Computed values

r²SCAN+rVV10 predicts that Cs$_{4}$MnS$_{4}$ (space group P4$_{2}$/nmc) has a net magnetization of 0.33 Bohr magnetons per atom. DFT (r2SCAN) predicts that CuPtCrO6 (space group P-31c) has a minimum chromium–oxygen bond distance d$_{min}$ of 1.88 angstrom, a minimum platinum–oxygen bond distance d$_{min}$ of 1.97 angstrom and a minimum copper–oxygen bond distance d$_{min}$ of 2.04 angstrom.